Within r2SCAN+rVV10, a trigonal TiTe₂(0001)/cubic AlP(110) stack (remark: this method failed a lab check: work of separation) is found to have a work of interfacial separation of 0.24 J/m2.

Pt(001) on InTaO4(010) (wolframite structure) was studied in r2SCAN+rVV10 (remark: this method failed a lab check: a work of adhesion's change between two substrates), where its work of separation (WoS) equals 1.38 J/m2, its adhesion energy Wad (capped at twice the metal's surface energy) equals 1.38 J/m2 and its equilibrium wetting angle θeq equals 117 degrees.

Im-3m K(100) on P63/mcm Ta5N6(10-10) was studied in r2SCAN+rVV10, where its work of interfacial separation equals 1.31 J/m2, its shortest nearest-neighbor distance across the interface equals 2.57 Å and its contact potential difference equals -1.86 eV.

Within r2SCAN+rVV10, a cubic CuBr(110)/tetragonal ZnGeAs₂(110) stack is found to have a work of separation (WoS) of 0.85 J/m2, a distance between the closest film and substrate atoms of 2.28 Å and an interface dipole of 0.16 eV.

Within r2SCAN+rVV10, a rutile IrO₂(100)/hexagonal V₂AlC(0001) stack is found to have a work of interfacial separation of 5.69 J/m2, a shortest nearest-neighbor distance across the interface of 1.85 Å and a contact potential difference of 1.21 eV.

Sn(100) on Ta-terminated TaN(101̄1) (tungsten carbide type) was studied in r2SCAN+rVV10, where its work of separation (WoS) equals 2.93 J/m2, its adhesion energy Wad (capped at twice the metal's surface energy) equals 1.19 J/m2, its equilibrium wetting angle θeq equals 0 degrees and its equilibrium interfacial distance d0 equals 2.41 Å.

Within r2SCAN+rVV10, a hexagonal Cr₂AlC(0001)/half-Heusler NdPdBi(110) stack (remark: this method failed a lab check: work of separation) is found to have a work of interfacial separation of 2.80 J/m2.

Within r2SCAN+rVV10, a L12 ScRh₃(111)/tetragonal La₂Pd₂O₅(110) stack (remark: this method failed a lab check: work of separation) is found to have a work of interfacial separation of 2.06 J/m2.

Within r2SCAN+rVV10, a cubic GaN(110)/orthorhombic CaTiO₃(001) stack is found to have a work of interfacial separation of 1.69 J/m2, a shortest nearest-neighbor distance across the interface of 1.88 Å and an interface dipole of 1.27 eV.

a rhombohedral GeTe(112̄0)/hexagonal Si₃N₄(112̄0) stack was studied in r2SCAN+rVV10, where its work of interfacial separation equals 1.69 J/m2, its shortest nearest-neighbor distance across the interface equals 1.94 Å and its interface dipole equals -2.31 eV.

an α-Ga(001)/tetragonal Nb₃Si₂(111) stack was studied in r2SCAN+rVV10, where its work of interfacial separation equals 3.04 J/m2, its shortest nearest-neighbor distance across the interface equals 2.57 Å and its contact potential difference equals 0.15 eV.

P63/mmc BN(0001) on F-43m ScAuSn(110) was studied in r2SCAN+rVV10, where its work of interfacial separation equals 0.36 J/m2, its shortest nearest-neighbor distance across the interface equals 3.14 Å and its interface dipole equals -0.86 eV.